Simulation summary

Compound & Case & Theory & Remark & Result \\
\hline
clean TiN(100) surface & reaction Ru(EtCp)(NC4H4) → C11H12NRu* + H* (by C-H scission, on the surface's metal atoms; Ru(EtCp)(NC4H4) = (ethylcyclopentadienyl)(pyrrolyl)ruthenium) at a full inhibitor layer of acetic acid (bound by AcOH → C2H3O2* + ½ H2; 5.6 per nm²), less one molecule per cell,, at a gas pressure of 10 Pa, in a 1.78 nm² simulation cell & transition-state theory on optB88-vdW//r²SCAN+rVV10 & not checked against measurements; from a constrained structure, not a true saddle; its electronic state is in doubt; with estimated vibrations & Arrhenius E$_{a}$ of the reaction from the adsorbed state at 250 °C 1.67 eV; lg(k/s⁻¹) for the reaction starting from the adsorbed state, 250 °C -3.0 \\
pristine W(110) & reaction MoO2Cl2 → MoOCl2* + O* at a full inhibitor layer of butanethiol (bound by BuSH → C4H9S* + ½ H2; 6.1 per nm²), less one molecule per cell,, at a gas pressure of 10 Pa, in a 1.48 nm² simulation cell & transition-state theory on optB88-vdW//r²SCAN+rVV10 & not checked against measurements; from a constrained structure, not a true saddle; the adsorbed precursor is ionized, so this holds only at about one per cell; the rate leaves out the wait in a deeper state, so may be far too fast; the reference layer relaxed to a lower form; the top may be a constrained point on the way into the layer; with estimated vibrations & Arrhenius E$_{a}$ of the reaction from the adsorbed state at 400 °C 0.33 eV; lg(k/s⁻¹) for the reaction starting from the adsorbed state, 400 °C 9.7 \\
pristine Ru(0001) & reaction C8H20NSi* + H2O → SiMe2(nBu)(NMe2) + OH* at a full inhibitor layer of butyl(dimethylamino)dimethylsilane (bound by SiMe2(nBu)(NMe2) → SiC8H20N* + ½ H2; 1.9 per nm²), at a gas pressure of 10 Pa, in a 1.57 nm² simulation cell & transition-state theory on r²SCAN+rVV10 & this method missed its lab check on layers' densities and losses & Arrhenius E$_{a}$ of the reaction from the adsorbed state at 250 °C 0.81 eV; log₁₀ of the Arrhenius prefactor for the surface reaction starting from the adsorbed state, in s⁻¹, at 250 °C 12.8; lg(k/s⁻¹) for the reaction starting from the adsorbed state, 250 °C 5.0; log10 of the reverse rate constant in s⁻¹ at 250 °C 6.4; −k$_{B}$ d ln k$_{des}$/d(1/T) of the gaseous product at 250 °C 1.13 eV; log10 of the attempt frequency for desorption of the volatile product in s⁻¹ at 250 °C 19.2 \\
a-HfO$_{2}$ slab with 6.7 surface OH per nm² & reaction [C8H17S]* + Hf(NMe2)4 → NMe2* + [C8H17S]Hf(NMe2)3 (Hf(NMe2)4 = tetrakis(dimethylamido)hafnium) at a full inhibitor layer of 1-octanethiol (bound by OctSH + OH* → C8H17S* + H2O; 4.2 per nm²), at a gas pressure of 10 Pa, in a 1.19 nm² simulation cell & transition-state theory on r²SCAN+rVV10 & not checked against measurements; a higher saddle may lie on the way; from a constrained structure, not a true saddle; one patch of a glass that a learned potential made; with estimated vibrations & Arrhenius E$_{a}$ of the reaction from the adsorbed state at 250 °C 2.76 eV; log₁₀ of the Arrhenius prefactor for the surface reaction starting from the adsorbed state, in s⁻¹, at 250 °C 7.5; lg(k/s⁻¹) for the reaction starting from the adsorbed state, 250 °C -19.1; log10 of the reverse rate constant in s⁻¹ at 250 °C 12.9; log10 of the reaction probability per surface collision at 250 °C -32.8 \\
amorphous SiO2 with 4.1 OH per nm² & reaction O-H* + NiCp2 → O-Ni(C5H5)* + CpH (NiCp2 = bis(cyclopentadienyl)nickel) at a full inhibitor layer of (dimethylamino)trimethylsilane (bound by SiMe3(NMe2) + H* → SiC3H9* + C2H7N; 2.8 per nm²), 1.45 nm² cell, gas at 10 Pa & transition-state theory on HSE06-D3(BJ)//r²SCAN+rVV10 & not checked against measurements; one patch of a glass that a learned potential made; the slab has a lower form; with estimated vibrations & Arrhenius E$_{a}$ of the reaction from the adsorbed state at 250 °C 2.73 eV; lg(k/s⁻¹) for the reaction starting from the adsorbed state, 250 °C -14.0; log10 of the reverse rate constant in s⁻¹ at 250 °C 4.3; log10 of the reaction probability per surface collision at 250 °C -25.7 \\
pristine Cu(111) & reaction [C2H3O2]* + HfCp2Me2 → Me* + [C2H3O2]Hf(C5H5)2Me* (HfCp2Me2 = bis(cyclopentadienyl)dimethylhafnium) at a full inhibitor layer of acetic acid (bound by AcOH → C2H3O2* + ½ H2; 6.7 per nm²), at a gas pressure of 10 Pa, in a 1.48 nm² simulation cell & transition-state theory on r²SCAN+rVV10 & not checked against measurements; with estimated vibrations & Arrhenius E$_{a}$ of the reaction from the adsorbed state at 250 °C 1.82 eV; log₁₀ of the Arrhenius prefactor for the surface reaction starting from the adsorbed state, in s⁻¹, at 250 °C 12.0; lg(k/s⁻¹) for the reaction starting from the adsorbed state, 250 °C -5.5; log10 of the reaction probability per surface collision at 250 °C -20.0 \\